Computed values

We ran r2SCAN on Ag at the Σ9 symmetric tilt grain boundary with [1$\bar{1}$0] tilt axis and (114) habit plane in fcc Cu (one segregated atom for every 1.08 nm² of boundary) (remark: not checked against measurements) and found that its free-surface segregation energy from a substitutional site in bulk Cu (negative if bound) (solute at its most stable site on either fracture surface) is -0.77 eV.